Simulation summary

Q: What does LAK on r2SCAN geometries give for a Zn atom (bonded to 4 O; 3.93 Å from the defect) at an O vacancy (charge 0; the missing O was bonded to 1 In and 3 Zn; nearest metals Zn at 1.8 Å, Zn at 1.8 Å, Zn at 1.8 Å, In at 2.2 Å and Zn at 3.1 Å) in amorphous ternary oxide containing indium and zinc in a mole ratio of 1 to 3 (remark: such values missed their lab check; a learned potential made the glass; includes a lasting rearrangement of the glass)?
A: The quadrupole coupling C_Q of ⁶⁷Zn is 20.2 MHz.

Task: estimate the B2GP-PLYP-D3(BJ)//ωB97X-D3(BJ) result for the gas-phase dissociation Zr(OEt)2 → Zr(OEt) + OEt (remark: not checked against measurements; a ground state's spin is unsure; spin-contaminated; a structure keeps a stray imaginary mode).
Answer: bond dissociation energy at 0 K 4.96 eV

Q: What does r2SCAN with spin–orbit coupling + Boltzmann transport with a constant mean free path give for ZrBeSi (P63/mmc) (r²SCAN geometry) (remark: not checked against measurements)?
A: The transverse orbital magnetoresistance Δρ/ρ (averaged over three axes, with field times mean free path at 100 T nm) is 9.2 %, the transverse orbital magnetoresistance Δρ/ρ (averaged over three axes, with field times mean free path at 1000 T nm) is 180 %, the longitudinal orbital magnetoresistance Δρ/ρ (averaged over three axes, with field times mean free path at 100 T nm) is 5.3 % and the longitudinal orbital magnetoresistance Δρ/ρ (averaged over three axes, with field times mean free path at 1000 T nm) is 58 %.

Task: estimate the GGA-PBEsol result for polar orthorhombic (Pca21) Hf0.5Zr0.5O2 with Ce on 6.25% of the cation sites (film constrained in plane to the (111) net of the polar phase, biaxially strained by -1%, own lowest-energy orientation, alloy modeled by one Hf15Zr15Ce2O64 SQS) (remark: not checked against measurements).
Answer: energy relative to the polar Pca21 film 0.0 meV per formula unit

Q: What does r2SCAN + Boltzmann transport with a constant mean free path give for TiCu2P (I41/amd) (r²SCAN geometry) (remark: this method missed its lab check; the mean Hall coefficient's sign depends on the scattering that is assumed; the bands' parts of the mean Hall coefficient nearly cancel, so unequal scattering could change even its sign)?
A: The ordinary weak-field Hall coefficient at 295 K (negative if electron-like) (field along a) is 0.197 ×10⁻¹⁰ m³/C, the ordinary weak-field Hall coefficient at 295 K (negative if electron-like) (field along c) is -3.66 ×10⁻¹⁰ m³/C and the ordinary weak-field Hall coefficient at 295 K (negative if electron-like) (averaged over directions) is -1.09 ×10⁻¹⁰ m³/C.

Q: What does PBEsol ΔSCF on r2SCAN+rVV10 geometries give for an O atom (in HOZn; bonded to H and Zn, and to Zn of the surface; accepting an H bond from O) of the adsorbed product of the step O-ZnEt* + H2O → O-Zn(OH)* + C2H6 (earlier: ZnEt2 binds at O-H and loses Et as C2H6) on hydroxylated wurtzite ZnO(0001) (5.6 bridging OH/nm²) (surface coverage 0.92 nm⁻²) (remark: its lab check passed, but had no case like this; the slab has an unscreened polarization field; the slab's own field lowers the top's lines by roughly 0.2 eV against the substrate's; the product may have lower forms)?
A: The core-level O 1s binding energy (from the vacuum level of the adsorbate-free surface, calibrated to one measured line) is 534.66 eV and the core-level O 1s binding-energy shift (relative to the substrate's own line) is 1.14 eV.

Q: What does r2SCAN+rVV10 give for the reaction F(g) → F(surface) on (0001) surface of ruthenium with a quarter monolayer of oxygen in a (2×2) array of hcp hollows, following uptake of 4.0 fluorine atoms per square nanometer (periodic surface cell, 1.01 nm² in area) (remark: this method missed its lab check)?
A: The mean reaction energy (from zero up to this coverage) is -4.04 eV.

Q: What does r2SCAN+rVV10 give for a single Cu adatom on Co(0001) with Al in a quarter of its top layer (remark: this method missed its lab check on metal adatoms; the added element's arrangement is assumed)?
A: The adsorption energy from the free atom (negative if bound) is -3.356 eV.